TiVMn (space group Imma) | r²SCAN | colour CIELAB (L*) 81 | colour CIELAB (a*) 1 | colour CIELAB (b*) 6 | colour CIELAB (C*) 6
hexagonal In3 Ni1 Sc8 (space group P6$_{3}$mc, #186) | r²SCAN | states at the Fermi level 0.52 per eV per atom
Sc5Mg2Co2Pd (space group P4/mbm) | r²SCAN | magnetic moment 0.00 μB per atom
orthorhombic Co3 Si4 (space group Pnma, #62) | r²SCAN | mean Bader basin volume (Co) 12.4 Å³ | mean Bader basin volume (Si) 11.5 Å³
triclinic C$_{8}$H$_{21}$NO$_{3}$Se (space group P$\bar{1}$, #2) | r2SCAN+rVV10 | electrons per atom (filled shells, C 2p) 3.1 | band centre from the valence band top (filled shells, C 2p) -4.85 eV | electrons per atom (filled shells, H 1s) 0.7 | band centre from the valence band top (filled shells, H 1s) -5.24 eV | electrons per atom (filled shells, O 2p) 4.9 | band centre from the valence band top (filled shells, O 2p) -2.21 eV
monoclinic Al4 Li9 (space group C2/m, #12) | r²SCAN | interband ε2 (3 eV) 17 | interband ε2 (5 eV) 2.7
tetragonal Ba2 Bi3 Pt4 Sn1 (space group P$\bar{4}$m2, #115) | r2SCAN+rVV10 | colour CIELAB (L*) 76 | colour CIELAB (a*) 3 | colour CIELAB (b*) 11 | colour CIELAB (C*) 11
triclinic Ag2 Au2 Pt1 (space group P$\bar{1}$, #2) | r²SCAN | states at Fermi level with spin-orbit coupling 0.29 per eV per atom
orthorhombic Br1 Gd3 O4 (space group Cmcm, #63) | r²SCAN | hole mass (along a) 2.5 m_e | hole mass (along b) 2.7 m_e | hole mass (along c) 11 m_e
trigonal Ba2 Mg4 Sr3 (space group P$\bar{3}$m1, #164) | r²SCAN | electrons per atom (filled shells, Ba 5p) 6.0 | band centre from the Fermi level (filled shells, Ba 5p) -14.23 eV
CsPbF3 (space group R3c) | r²SCAN | calculated least direct gap slope with log volume -1.11 eV | hydrostatic bulk modulus 32.2 GPa
orthorhombic Au3 La2 Ni1 (space group Pmm2, #25) | r²SCAN | formation energy -0.72 eV per atom